First-principles data

rhombohedral ordered In₂S₁.₅Se₁.₅ (No. 155) by PET-MAD-S 1.6 (machine-learned potential) => lowest optical phonon frequency at Γ (imaginary shown as negative) 53.31 1/cm
trigonal Pb₂CdSe₃ (No. 164) by MACE-MPA-0 (machine-learned potential) => lowest optical phonon frequency at Γ (imaginary shown as negative) 41.75 1/cm